KLa<sub>5</sub>Ti<sub>5</sub>O<sub>18</sub> in R3
functional: DFT-r2SCAN
optical dielectric constant calculated with r2SCAN: 5.57

trigonal GST124
functional: r²SCAN+rVV10
mean atomic volume: 31.0 Å³ per atom